[r²SCAN+rVV10] amorphous Al2O3 with 7.2 × 10¹⁴ F atoms/cm², MoCl5 adsorbed on a full inhibitor layer of aniline (bound by aniline → aniline*; 0.9 per nm²), simulation cell cross-section 1.11 nm² (remark: not checked against measurements; includes a rearrangement of the surface; one patch of a glass that a learned potential made; the slab has a lower form): adsorption energy for molecular (undissociated) adsorption, negative if favorable = -1.06 eV
[transition-state theory on r²SCAN+rVV10] Mo native oxide, modeled as a-MoO3 with 4.1 OH/nm², reaction O-H* + Ru(EtCp)(dmpd) → O-Ru(dmpd)* + EtCpH (Ru(EtCp)(dmpd) = (2,4-dimethylpentadienyl)(ethylcyclopentadienyl)ruthenium), 10 Pa gas pressure, 1.46 nm² cell (remark: this method missed its lab check on sticking probabilities; a spin crossing wasn't calculated; an approximate top, which may be no true saddle; an electron probably moves on adsorption; its electronic state is in doubt; one patch of a glass that a learned potential made; the adsorbed molecule is an ion; the path was followed in a higher electronic state; with estimated vibrations): log10 A (s⁻¹), reaction from the adsorbed state, 250 °C = 11.6, log10 of the forward rate constant from the adsorbed state (s⁻¹) at 250 °C = -3.3
[transition-state theory on r²SCAN+rVV10] TiN(100) (clean surface), reaction [C6H6O3P]* + Ru(tmm)(CO)3 → [C6H6O3P]Ru(tmm)(CO)2* + CO (Ru(tmm)(CO)3 = tricarbonyl(trimethylenemethane)ruthenium) at a full inhibitor layer of phenylphosphonic acid (bound by PhPO3H2 → PC6H6O3* + ½ H2; 4.5 per nm²), less one molecule per cell,, 10 Pa gas pressure, 1.78 nm² cell (remark: not checked against measurements; a higher saddle may lie on the way; with estimated vibrations): log10 A (s⁻¹), reaction from the adsorbed state, 250 °C = 11.3, log10 of the forward rate constant from the adsorbed state (s⁻¹) at 250 °C = -16.1
[r²SCAN+rVV10] amorphous HfO2 with 6.7 OH/nm², reaction HfCl4 → HfCl3* + Cl* at a full inhibitor layer of dichlorodimethylsilane (bound by SiMe2Cl2 + H* → SiC2H6Cl* + HCl; 3.3 per nm²), less one molecule per cell,, simulation cell cross-section 1.19 nm² (remark: not checked against measurements; one patch of a glass that a learned potential made): ΔE_rxn (separated reactants → adsorbed products) = -1.19 eV